Simulation summary

Calculations on the (010) NiRuGe2 surface [Pmn21] (16.8 Å film) with DFT (PBEsol) yield a surface energy of 2.5 J/m2.
With AM05, we obtain for NbZr2VO8 [I-4] a largest spin moment on one atom of 1.742 μB.
Calculations on the (11-20) surface of In3Al2As4Sb [R3m] (8.6 Å film) with DFT (PBE) yield a surface energy of 0.4 J/m2.
With DFT (PBE), we obtain for the (100) InAuAsCl surface [Pmn21] (8.1 Å film) a theoretical smallest direct gap of 0.794 eV.
With DFT (r2SCAN), we obtain for the (100) AlIn2As3 surface [I-4m2] (8.5 Å film) an electron affinity of 3.9 eV.
With DFT (PBE), we obtain for a (001) film of Co (about 14 Å thick, with Rh for the outermost Co) a net moment of 1.3 μB/atom.
With DFT (r2SCAN), we obtain for Sn2GeSiO8 [Pmmm] a hole mass (harmonic mean over directions) of 1.554 m_e.
With DFT (PBE), we obtain for the (11-20) surface of Y2ClF [R3m] (3.7 Å film) a surface energy of 0.6 J/m2.
With DFT (PBEsol), we obtain for PbSnTa6 [Pm-3] (remark: doubtful) a density of states within about 0.4 eV of the Fermi level of 0.891 states/eV per atom.
With PBE+D3(BJ), we obtain for a nanosheet of Al2TeSe [R3m] (1 layer) a hole mass (harmonic mean over directions) of 0.227 m_e.
With PBE+D3(BJ), we obtain for neutral C_B in BC2As [Pmm2] (under +1% of biaxial strain in the (100) plane, 32-atom cell, from the pure elements) (remark: doubtful: it includes the strain energy of another functional's geometry) a defect formation energy of 2.8 eV.
Calculations on the (001) Mo2W surface [Cmcm] (6.7 Å film) with DFT (LDA) (remark: doubtful) yield a density of states within about 0.2 eV of the Fermi level of 0.895 states/eV per atom.
With DFT (LDA), we obtain for the (110) surface of Mn2NiAu [P4/mmm] (4.2 Å film) a theoretical band gap of 0.0 eV.
With revPBE+D3(BJ), we obtain for the (0001) beta-Ge3N4 surface [P63/m] (6.2 Å film) a theoretical smallest direct gap of 1.270 eV.
With rev-vdW-DF2, we obtain for Cr2SbBr2I [Pmm2] (remark: doubtful) a density of states within about 0.2 eV of the Fermi level of 0.526 states/eV per atom.
With DFT (PBE), we obtain for neutral Ti_Mo in Mo2NbTi [C2/m] (32-atom cell, from the pure elements) a defect formation energy of 0.1 eV.
Calculations on Ni12Pt2Pd [C2/m] with DFT (r2SCAN) (remark: doubtful: the cells may be in different spin or electronic states, so their differences needn't come from the stated change) yield a density of states within about 0.4 eV of the Fermi level of 1.035 states/eV per atom, a spin polarisation near the Fermi level of -68.88 % and a largest spin moment on one atom of 0.887 μB.
Calculations on TaNb3N4 [P-6m2] with DFT (PBE) yield a lattice constant a of 2.979 Å, a lattice constant c of 11.16 Å, a density of 9.980 g/cm³, a mean distance to the nearest neighbour of 2.212 Å and a shortest distance between two atoms of 2.211 Å.
With rSCAN, we obtain for neutral Al_Ga in Al5GaN6 [P3m1] (48-atom cell, from the pure elements) (remark: doubtful: it includes the strain energy of another functional's geometry) a defect formation energy of -2.0 eV.
Calculations on GaScO3 [C2/m] with MACE-MPA-0+D3(BJ) (machine-learned potential) yield a shear modulus (Hill average) of 68.24 GPa and a Young's modulus (Hill average) of 178.4 GPa.
Calculations on ReW2Mo [Ama2] with DFT (PBEsol) yield a volume of 16 Å³/atom.
With DFT (PBEsol), we obtain for O substituting for N in TiTaCN [R3m] (1 in 7) a lattice constant a of 3.068 Å, a lattice constant c of 15.11 Å, a mean distance from the doped site to its 6 nearest neighbours of 2.271 Å and a change in volume per atom of 0.388 %.
With WC, we obtain for In_Si (site 3 of 4) in Si6C5Ge [Pmm2] (1 in 24) a density of states within about 0.4 eV of the Fermi level of 0.055 states/eV per atom.
Calculations on Pb2SeS [P4/mmm] with AM05 yield a volume of 28 Å³/atom.